Calculated properties

| formula | case | theory | remark | transition level above valence band of amorphous In2O3 (+5/+4) [eV] | transition level above valence band of amorphous In2O3 (+4/+3) [eV] |
|---|---|---|---|---|---|
| V_O + NH complex near the a-HfO2/a-In2O3 interface | within non-crystalline In2O3, 0.6 Å from interface no. 1 | HSE | one site in one model; a metastable level; the glass itself may hold the carrier; the passivant doesn't stay bonded at the defect; the defect moves or rebonds away from this site; includes a wider rearrangement of the stack; this method missed its lab check | 1.63 | 1.88 |